{"compound": "Rb2MgBr3Cl", "space_group": "Immm, no. 71", "method": "r2SCAN+rVV10", "electron density-of-states effective mass [m_0]": 0.36, "N_c at 300 K [cm^-3]": 5.5e+18, "gap to the next-higher conduction band [eV]": 0.87, "valence-band hole effective mass [m_0]": 3.9, "hole DOS effective mass [m_0]": 7.1, "valence-band effective DOS at 300 K [cm^-3]": 4.8e+20}
{"compound": "TaAu3Zn2 intermetallic", "space_group": "P4/mmm, no. 123", "method": "r2SCAN", "imaginary part of the interband dielectric function at 3 eV": 15, "imaginary part of the interband dielectric function at 5 eV": 5.5}
{"compound": "lithium thallium indium iodide (LiTl3In2I6)", "space_group": "C2/m, no. 12", "method": "r2SCAN+rVV10", "calculated smallest direct gap including spin–orbit coupling (SOC) [eV]": 1.85}
{"compound": "BaCa4Zn", "space_group": "P4/mmm", "method": "r2SCAN", "ε′(633 nm)": -8.6, "dielectric loss factor ε″ at 633 nm wavelength": 7.1}
{"compound": "TaW3 intermetallic", "space_group": "Immm, no. 71", "method": "r2SCAN", "ω_p [eV]": 6.47, "√⟨v_F²⟩ [×10⁵ m/s]": 8.87, "resistivity–mean free path product (ρλ) [×10⁻¹⁶ Ω m²]": 11.2, "smallest intraband plasma frequency [eV]": 6.33, "largest principal value of ω_p [eV]": 6.55, "product of bulk resistivity and mean free path (ρ_0λ) along the optimal axis [×10⁻¹⁶ Ω m²]": 10.7}
{"compound": "CaIrAl4 intermetallic", "space_group": "Pmma, no. 51", "method": "r2SCAN", "atomic volume [Å3/atom]": 18.6}
{"compound": "potassium americium oxide (K5AmO5)", "space_group": "C2/m, no. 12", "method": "r2SCAN shifted to the HSE06 gap", "calculated onset energy in excess of the band gap E_g [eV]": 0.84, "photon energy at which the direct absorption coefficient reaches 10 μm⁻¹ [eV]": 3.97, "direct optical absorption coefficient α at λ = 589 nm [per μm]": 0.00, "ideal PCE at 0.5 μm absorber thickness (direct transitions only) [%]": 1.3}
{"compound": "magnesium zinc palladium fluoride (MgZnPdF6)", "space_group": "P-31c, no. 163", "method": "HSE06", "calculated electronic band gap [eV]": 4.31}
{"compound": "LaPt2Sn2", "space_group": "P21/m", "method": "r2SCAN", "electric field gradient V_zz at La [×10²¹ V/m²]": 4.55, "η_Q(La)": 0.59, "magnitude of the La quadrupole coupling constant [MHz]": 22.7, "highest NQR transition frequency for La [MHz]": 4.68}
{"compound": "copper aluminum silicide (Cu8AlSi2)", "space_group": "Immm, no. 71", "method": "r2SCAN", "unscreened free-carrier plasma energy ħω_p [eV]": 6.18, "minimum principal-axis bare plasma energy ħω_p,min [eV]": 5.61, "lowest plasmon excitation energy [eV]": 17.40, "plasmonic quality factor −ε_1/ε_2 at 633 nm": 0.80, "solar energy absorption of an opaque layer [%]": 31, "visible light transmission (VLT) through a 10 nm film [%]": 33}
{"compound": "C14H20CuN10O8", "space_group": "P-1, no. 2", "method": "r2SCAN+rVV10", "atomic volume [Å3/atom]": 9.1}
{"compound": "Ti3Rh2In3 intermetallic", "space_group": "P-62m, no. 189", "method": "r2SCAN", "imaginary part of the interband dielectric function at 0.5 eV": 68, "imaginary part of the interband dielectric function at 0.75 eV": 56, "imaginary part of the interband dielectric function at 1 eV": 53, "imaginary part of the interband dielectric function at 1.25 eV": 44, "imaginary part of the interband dielectric function at 1.5 eV": 34, "imaginary part of the interband dielectric function at 2 eV": 20}